Crystal & Symmetry & Functional & Remark & Θ$_{D}$ (elastic) [K] & measured \\
\hline
TaHfC$_{2}$ & P4/mmm, tetragonal & GGA-PBEsol & - & 577.6 & - \\
Li2TaNbO6 & R-3 & MACE-MPA-0 (machine-learned potential) & - & 601.7 & - \\
AlGaYN$_{3}$ & P2$_{1}$, monoclinic & GGA-PBEsol & - & 522.9 & - \\
ordered In$_{0.8}$Ga$_{0.2}$Sb & Imm2, orthorhombic & GGA-PBEsol & doubtful & 190.8 & - \\
3C-SiC & F$\bar{4}$3m, cubic & MACE-MPA-0 (machine-learned potential) & - & 1065 & Debye temperature = 1200 K (3C) \\
Ti2NCl & P-3m1 & GGA-PBEsol & - & 554.4 & - \\
InAlSe3 & Cc & GGA-PBEsol & - & 204.9 & - \\
La$_{2}$BC$_{3}$ & Amm2, orthorhombic & SevenNet-0 (machine-learned potential) & - & 300.8 & - \\